{"formula": "Ga₂O₃ in the amorphous state", "case": "Ga atom (bonded to 4 O; 2.85 Å from the defect) at an O vacancy holding one H (charge -1; as H on metal; the missing O was bonded to 3 Ga; nearest metals Ga at 1.4 Å, Ga at 1.5 Å, Ga at 2.6 Å, Ga at 2.8 Å and Ga at 3.4 Å)", "xc": "HSE06 on r2SCAN geometries", "remark": "such values missed their lab check; a learned potential made the glass; the structure isn't a minimum in HSE06; metals trap two of the electrons; the sign means little, as η is near 1", "NQCC C_Q for Ga-71 [MHz]": 11.6}
{"formula": "GaF₃(011̄2) with one added GaF₃ unit", "case": "ligand transfer F* + Hacac → acac* + HF, which hands acac to the added Ga atom (originally bonded to 6 F), 2.01 nm² cell", "xc": "transition-state theory on HSE06-D3(BJ)//r2SCAN+rVV10", "remark": "r2SCAN+rVV10 missed its lab check on barriers; a bond has opened before the start, over an unknown barrier; a higher saddle may lie on the way; the barrier may be largely the molecule's release from another site", "log10 of the rate constant (s⁻¹) from the adsorbed state at 150 °C": -2.2, "log10 of the rate constant (s⁻¹) from the adsorbed state at 250 °C": 0.7, "log10 of the rate constant (s⁻¹) from the adsorbed state at 350 °C": 2.6}